DFT results

Calculations on Co (P6_3/mmc) (compressive loading in the [0001] direction, uniaxial stress state) with PBEsol yield a separation r(Co–Co) of the neighboring atoms pulled apart most under compression to 0% strain of 2.457 angstrom, a separation r(Co–Co) of the neighboring atoms pulled apart most under compression to 0.8% strain of 2.462 angstrom, a separation r(Co–Co) of the neighboring atoms pulled apart most under compression to 2% strain of 2.469 angstrom, a separation r(Co–Co) of the neighboring atoms pulled apart most under compression to 4% strain of 2.482 angstrom, a separation r(Co–Co) of the neighboring atoms pulled apart most under compression to 6% strain of 2.498 angstrom and a separation r(Co–Co) of the neighboring atoms pulled apart most under compression to 8% strain of 2.516 angstrom.